DFT results

crystal & system & method & remark & apparent activation energy relative to the gas-phase reactant [eV] \\
\hline
splitting of surface-bound N$_{2}$H$_{4}$ into 2 surface-bound NH$_{2}$ fragments on ruthenium(10$\bar{1}$5) with a pre-existing oxygen coverage of 8.9 atoms per nm² & simulation cell of 1.35 nm² in the surface plane & RPBE//rev-vdW-DF2 & the layer rearranges into a higher form than its reference, and a lower one may exist; the search may have missed a lower arrangement of the layer; any barrier to entering the layer is left out & -0.54 \\